DFT results

Si(111) with one H on each top Si atom, etch step (*Si)GeI3 + H(g) → *Si• + GeHI3(g) (H• breaking the last Ge-Si back bond, from the Ge side), 1.15 nm^2 surface supercell by HSE06-D3(BJ)//r2SCAN+rVV10 (remark: this method missed its lab check on barriers; semilocal DFT tends to lower or remove radicals' barriers) → activation barrier relative to the adsorbed state 0.23 eV, ΔETS (relative to the separated reactants) 0.21 eV
nitrogen substituting for oxygen in amorphous InGaZnO4 generated with a cooling rate of 3 K/ps, Fermi level at the CB minimum, reservoirs ½N2 and ½O2 by HSE06 (relaxed in HSE06) (remark: a learned potential made the glass; not checked against measurements, and a related check on crystals missed) → SD of E_form over sites (charge state +1) 0.37 eV, SD of E_form over sites (charge state 0) 0.20 eV, SD of E_form over sites (charge state -1) 0.28 eV
Σ7 (0001) twist grain boundary in hcp Ru by PBEsol (remark: not checked against measurements) → interfacial work of separation 4.85 J/m^2
m-HfO2(-111), clean surface, ligand transfer O* + CF4 → O-CF3* + F*, which hands F to a top Hf atom (originally bonded to 6 O), 1.31 nm^2 surface supercell by transition-state theory on rev-vdW-DF2//r2SCAN+rVV10 (remark: not checked against measurements) → log10 r (r in s⁻¹ per free site) from the gas phase at 1 Torr, 150 °C -17.1, log10 r (r in s⁻¹ per free site) from the gas phase at 1 Torr, 250 °C -13.4, log10 r (r in s⁻¹ per free site) from the gas phase at 1 Torr, 350 °C -10.9, log10 k (k in s⁻¹) at 150 °C, starting from the adsorbed state -9.2, log10 k (k in s⁻¹) at 250 °C, starting from the adsorbed state -5.1, log10 k (k in s⁻¹) at 350 °C, starting from the adsorbed state -2.3
amorphous SiO2 with 4.1 OH/nm², reaction O-H* + SiMe3(NMe2) → O-SiMe3* + HNMe2 (SiMe3(NMe2) = (dimethylamino)trimethylsilane), lateral cell area 1.45 nm², under 10 Pa of gas by transition-state theory on rev-vdW-DF2//r2SCAN+rVV10 (remark: this method missed its lab check on sticking probabilities; one patch of a glass that a learned potential made; the saddle may be that of another motion; the slab has a lower form) → Arrhenius activation energy at 250 °C, relative to the adsorbed state 0.71 eV, lg(k/s⁻¹) for the reaction starting from the adsorbed state, 250 °C 4.5, log10(k_−1/s⁻¹) for the reverse step at 250 °C 0.8, log10 of the reactive sticking coefficient at 250 °C -4.5
amorphous Al2O3 with an OH coverage of 7.2 nm⁻², etch step *Al + *OH + HCl(g) → *Al-Cl + H2O(g) (HCl turning OH into H2O), 1.11 nm^2 surface supercell by rev-vdW-DF2//r2SCAN+rVV10 (remark: not checked against measurements; a higher saddle may lie on the way; one patch of a glass that a learned potential made; the saddle covers only a later part of the step; the surface is metastable, as it has a lower form) → ETS − EIS 0.32 eV, ΔETS (relative to the separated reactants) -0.42 eV, effective barrier including desorption, defined as the largest rise from any state to a later state 0.33 eV
β-Si3N4(0001) surface terminated with 6.0 NH2 and 6.0 NH per nm², band of the N-H stretch of hydrogen-bonded NH2 bonded to two Si (the higher in wavenumber of 2 such; one mode per cell) at the reacting site before the step N-MoCl4* + NH3 → N-MoCl3(NH2)* + HCl (earlier: MoCl5 binds at N-H and loses Cl as HCl; one surface proton had also moved), supercell cross-section 1.5 nm² by rev-vdW-DF2 → mean length of the bonds involved in the stretch 1.046 Å
*CHCO → *CHC + *O over Mo(321) by harmonic transition-state theory on RPBE//rev-vdW-DF2 → log10(kf/s⁻¹) at 200 °C 8.7, log10(kf/s⁻¹) at 300 °C 9.5, log10(kf/s⁻¹) at 400 °C 10.1, log10 kb (s⁻¹ per site, unit coverages) at 300 °C -4.8
titanium nitride (TiN) (Fm-3m, no. 225), freestanding (110) thin film (t = 2.99 nm), 20 monolayers by PBEsol on rescaled r2SCAN geometries (remark: this method missed its lab check on elements' work functions) → work function 3.16 eV
Mo(CO)6 on the bare (111) surface of bixbyite Y2O3, molecularly adsorbed at 0.52 per nm² by HSE06-D3//r2SCAN+rVV10 (remark: not checked against measurements) → energy of adsorption, negative when adsorption is favorable -2.18 eV
gas-phase dissociative ionization e⁻ + Ir(Me-amd)(cod) → Ir(Me-amd) + cod⁺ + 2 e⁻, Me-amd: N,N'-dimethylacetamidinato, cod: 1,5-cyclooctadiene by ωB97M-V//ωB97X-D3(BJ) (remark: not checked against measurements) → 0 K thermochemical threshold energy 13.43 eV
polar o-phase (Pca21) ZrO2 (011) film with 4 layers of metal ions and vacuum on both sides, P along c, adsorption of 1 OH⁻ on the P+ surface and 1 H⁺ on the P− surface per 38 Å² by LDA on r2SCAN+rVV10 geometries (remark: not checked against measurements) → specific surface energy (mean of both faces, relative to the crystal and free H2O at 0 K) 1.1 J/m^2, total energy referenced to the bulk monoclinic (P21/c) crystal and isolated H2O molecules at T = 0 K 695.2 meV per cation, total energy of the corresponding bulk phase relative to the bulk m-phase (P21/c) 40.1 meV per cation
rutile TiO2 with 2 Ti replaced by Al and 2 O by Cl in a supercell of 8 formula units, most stable ordering identified (Cm), optimized at zero stress, undistorted rutile axes labeled so that a ≤ b by LDA (remark: the same calculation in PBEsol on the r2SCAN+rVV10 structure missed its lab check) → electronic dielectric constant along a 5.42, b-axis optical permittivity 5.42, optical permittivity ε∞ along c 6.61
amorphous In-Ga-Zn oxide (In:Ga:Zn = 5:1:3), Zn atom (neighbours O at 1.91, 1.96 and 1.96 Å; nearest metal Ga at 2.84 Å; 1.73 Å from the defect) at an O vacancy (charge +1; the missing O was bonded to 1 In, 1 Ga and 1 Zn; nearest metals Ga at 1.6 Å, Zn at 1.7 Å, In at 2.3 Å, Zn at 3.4 Å and In at 3.5 Å) by r2SCAN (remark: a learned potential made the glass; it may ionize in a larger cell; this form is never the stable one in HSE06) → atomic s spin population ρs in the PAW sphere 0.027 electrons, spin-up minus spin-down p occupancy of the atom's PAW sphere 0.040 electrons, atomic d spin population ρd within the PAW radius 0.016 electrons
HCO* → CO* + H* on the Al-terminated RuAl(100) surface by rev-vdW-DF2 → carbon-hydrogen distance in the activated complex (bond being broken) 1.69 Å, magnitude of the TS imaginary frequency with the slab atoms held fixed 266 cm⁻¹, transition-state net Bader charge of the adsorbate -1.00 e, ZPE correction to the forward barrier -0.14 eV
L12 Pt3Al, DFT-r2SCAN optimised crystal structure by HSE06 (remark: the lattice has imaginary phonons at 295 K in one or more functionals) → product of bulk resistivity and electron mean free path, ρ₀λ, for constant mean free path 10.3 ×10⁻¹⁶ Ω m²
bare Cu(111), reaction RuO4 → RuO3* + O* at a full inhibitor layer of pyrrole (bound by pyrrole → C4H4N* + ½ H2; 4.0 per nm²), less one molecule per cell,, 1.48 nm² cell, gas at 10 Pa by transition-state theory on rev-vdW-DF2//r2SCAN+rVV10 (remark: not checked against measurements; a structure isn't fully relaxed; with estimated vibrations) → log10(k_−1/s⁻¹) for the reverse step at 250 °C 8.4
wurtzite GaN (P63mc), Ge on Ga's site next to a vacancy of Ga, charge 0, spin 1, about C1 symmetry, nucleus: Ge with 4 N at 1.79 to 1.91 Å, part of the defect, 5.12 Å from the atom with the most spin by PBEsol on HSE06 geometries (remark: the isotropic part lacks core polarization) → a_iso(⁷³Ge) 0.13 MHz, ⁷³Ge dipolar hyperfine constant T (A∥ = a_iso + 2T) -0.02 MHz
Pt2NiGe (Fmmm, no. 69), relaxed using the r2SCAN functional, a the shortest axis and c the longest by HSE06 + Boltzmann transport with a constant relaxation time (remark: the same calculation in r2SCAN missed its lab check on Hall coefficients for a constant mean free path; the mean Hall coefficient's sign depends on the scattering that is assumed) → ordinary Hall effect (OHE) coefficient in a weak a-axis magnetic field at 295 K (negative for electrons) 2.06 ×10⁻¹⁰ m³/C, initial slope dρ_H/dB of the ordinary Hall resistivity for B ∥ b at 295 K (negative if electron-like) 4.35 ×10⁻¹⁰ m³/C, ordinary Hall coefficient R0 in the low-field limit (T = 295 K, H ∥ c, negative for electrons) -11.5 ×10⁻¹⁰ m³/C, directional mean of the ordinary Hall coefficient for ωcτ ≪ 1 at 295 K (RH < 0 for electrons) -1.71 ×10⁻¹⁰ m³/C